{"compound": "(100) orthorhombic nickel germanide surface", "space_group": "Pnma, No. 62", "system": "10.6 Å slab", "method": "PBEsol", "electronic density of states near the Fermi level (within about 0.2 eV) [states/eV per atom]": 0.441}
{"compound": "(11-20) WC-type molybdenum phosphide surface", "system": "8.0 Å slab", "method": "PBE", "electronic density of states near the Fermi level (within about 0.2 eV) [states/eV per atom]": 0.884}
{"compound": "NbVN₂", "space_group": "P3m1, No. 156", "method": "WC", "electronic density of states near the Fermi level (within about 0.2 eV) [states/eV per atom]": 0.562, "Fermi velocity averaged over the Fermi surface [10⁵ m/s]": 2.653}
{"compound": "(100) ε-Ag₃Sn surface", "space_group": "Pmmn, No. 59", "system": "9.5 Å slab", "method": "r2SCAN", "electronic density of states near the Fermi level (within about 0.2 eV) [states/eV per atom]": 0.263}
{"compound": "Al (aluminum)", "system": "(001) surface slab, film thickness ~10 Å", "method": "rSCAN", "electronic density of states near the Fermi level (within about 0.2 eV) [states/eV per atom]": 0.447}
{"compound": "(10-10) 1T-palladium ditelluride surface", "system": "17.7 Å slab", "method": "r2SCAN", "electronic density of states near the Fermi level (within about 0.2 eV) [states/eV per atom]": 0.376}
{"compound": "ZrTiGe2Si2", "space_group": "C2", "system": "(100) surface, 6.6 Å film", "method": "rSCAN", "electronic density of states near the Fermi level (within about 0.2 eV) [states/eV per atom]": 0.551}
{"compound": "TiWAl6", "space_group": "C2/m", "method": "PBE", "electronic density of states near the Fermi level (within about 0.2 eV) [states/eV per atom]": 0.247}
{"compound": "rhombohedral bismuth", "method": "PBE+D4", "remark": "doubtful", "electronic density of states near the Fermi level (within about 0.2 eV) [states/eV per atom]": 0.064}
{"compound": "(001) rock-salt yttrium bismuthide surface", "space_group": "Fm-3m, No. 225", "system": "6.3 Å slab", "method": "PBE", "remark": "doubtful", "electronic density of states near the Fermi level (within about 0.2 eV) [states/eV per atom]": 0.115}
{"compound": "ordered CuSe₀.₅Te₀.₅", "space_group": "Pmm2, No. 25", "system": "2D form, 2-layer stack", "method": "LDA", "electronic density of states near the Fermi level (within about 0.2 eV) [states/eV per atom]": 0.404}
{"compound": "WNi", "space_group": "P4/mmm, No. 123", "method": "LDA", "electronic density of states near the Fermi level (within about 0.2 eV) [states/eV per atom]": 0.920, "Fermi velocity averaged over the Fermi surface [10⁵ m/s]": 4.232}